{"formula": "ScIn2AlN4", "sg": "P-42m", "case": "Hg substituting for Al, 1 in 4", "xc": "DFT (LDA)", "remark": "doubtful: it includes the strain energy of another functional's geometry", "substitutional energy [eV]": 6.2}
{"formula": "β-Ge3N4", "sg": "P63/m", "case": "Bi substituting for Ge, 1 in 12", "xc": "PBEsol+D3(BJ)", "remark": "doubtful: it includes the strain energy of another functional's geometry", "substitutional energy [eV]": 4.5}
{"formula": "SnReS3Se", "sg": "P3m1", "case": "W substituting for Sn, 1 in 4", "xc": "SCAN", "remark": "doubtful: it includes the strain energy of another functional's geometry", "substitutional energy [eV]": -1.0}
{"formula": "ordered RuGe₀.₂₅Si₀.₇₅", "sg": "R3, rhombohedral", "case": "point defect In_Ge, 1 out of 4", "xc": "DFT (PBE)", "remark": "doubtful: it includes the strain energy of another functional's geometry", "substitutional energy [eV]": 1.5}
{"formula": "PAsO₄", "sg": "Pnma, orthorhombic", "case": "point defect Si_P, 1 out of 8", "xc": "PBE+D3(BJ)", "substitutional energy [eV]": 0.9}
{"formula": "TaNb₃AsP₃", "sg": "Cm, monoclinic", "case": "point defect Ge_P (site 3 of 3), 1 out of 9", "xc": "DFT (PBE)", "substitutional energy [eV]": 1.8}
{"formula": "rock-salt SnSe", "sg": "Fm-3m", "case": "In substituting for Sn, 1 in 16", "xc": "DFT (r2SCAN)", "remark": "doubtful: it includes the strain energy of another functional's geometry", "substitutional energy [eV]": -0.1}
{"formula": "Ba₇Ga₄As₉ (barium gallium arsenide)", "sg": "Pmmn, orthorhombic", "case": "point defect Si_As (site 5 of 5), 1 out of 18", "xc": "DFT (PBE)", "remark": "doubtful: it includes the strain energy of another functional's geometry", "substitutional energy [eV]": 1.8}
{"formula": "ordered In₀.₅Al₀.₅N", "sg": "R3m, rhombohedral", "case": "point defect S_N (next to 1 Al and 3 In), 1 out of 14", "xc": "SevenNet-l3i5 (machine-learned potential)", "substitutional energy [eV]": 0.7}
{"formula": "Sc₆MgCdC₂ (scandium magnesium cadmium carbide)", "sg": "Fm3̄m, cubic", "case": "point defect Ga_Mg, 1 out of 4", "xc": "DFT (PBEsol)", "substitutional energy [eV]": -2.0}
{"formula": "Na2HCl", "sg": "C2/m", "case": "Se substituting for Cl, under +0.5% of biaxial strain in the (10-10) plane ({211} on the underlying cubic axes), 1 in 9", "xc": "PBE+D3(BJ)", "remark": "doubtful: it includes the strain energy of another functional's geometry", "substitutional energy [eV]": 3.6}
{"formula": "chalcopyrite MgSiAs₂", "case": "point defect Te_As, 1 out of 16", "xc": "DFT (PBEsol)", "substitutional energy [eV]": 1.0}
{"formula": "In₂GeSiO₇", "sg": "Cm, monoclinic", "case": "point defect N_O (site 3 of 5), 1 out of 21", "xc": "SevenNet-0 (machine-learned potential)", "substitutional energy [eV]": 5.0}
{"formula": "NaCdSb", "sg": "Pnma", "case": "Cu substituting for Cd, 1 in 8", "xc": "DFT (r2SCAN)", "substitutional energy [eV]": 0.9}
{"formula": "GeSiO4", "sg": "Cmmm", "case": "Ga substituting for Si, 1 in 4", "xc": "MACE-MPA-0 (machine-learned potential)", "substitutional energy [eV]": 3.5}
{"formula": "NbMo₃S₈ (niobium molybdenum sulfide)", "sg": "Pmm2, orthorhombic", "case": "point defect In_Mo (site 1 of 3), 1 out of 6", "xc": "r2SCAN+D3(BJ)", "substitutional energy [eV]": 5.0}
{"formula": "ordered Mg₀.₅Cd₀.₅Te", "sg": "P4̄m2, tetragonal", "case": "point defect Bi_Mg, 1 out of 8", "xc": "DFT (PBE)", "remark": "doubtful: it includes the strain energy of another functional's geometry", "substitutional energy [eV]": 3.2}
{"formula": "W₃GeSi₅", "sg": "Cm, monoclinic", "case": "point defect Ga_Si (site 5 of 5), 1 out of 15", "xc": "DFT (PBE)", "substitutional energy [eV]": 0.4}
{"formula": "cubic KNaTiF₆", "sg": "F4̄3m", "case": "Rb-for-K substitution, 1 in every 4 substituted", "xc": "DFT (PBE)", "substitutional energy [eV]": 0.0}
{"formula": "TaSi₄C₅", "sg": "P3m1, trigonal", "case": "point defect N_C (site 5 of 5), 1 out of 20", "xc": "DFT (PBEsol)", "substitutional energy [eV]": -0.9}
{"formula": "CdTe (cadmium telluride)", "case": "point defect Hg_Cd, 1 out of 16", "xc": "rev-vdW-DF2", "remark": "doubtful: it includes the strain energy of another functional's geometry", "substitutional energy [eV]": 0.6}
{"formula": "C", "sg": "Fmmm, orthorhombic", "case": "point defect N_C, 1 out of 64", "xc": "DFT (LDA)", "remark": "doubtful: it includes the strain energy of another functional's geometry", "substitutional energy [eV]": -0.1}
{"formula": "TiSnS₂Se₂", "sg": "P3m1, trigonal", "case": "point defect Bi_Sn, 1 out of 4", "xc": "PBE+D3(BJ)", "substitutional energy [eV]": 1.4}
{"formula": "InGaPAs", "sg": "Pm, monoclinic", "case": "point defect Ge_As (site 2 of 3), 1 out of 6", "xc": "PET-MAD-S 1.6 (machine-learned potential)", "substitutional energy [eV]": 1.3}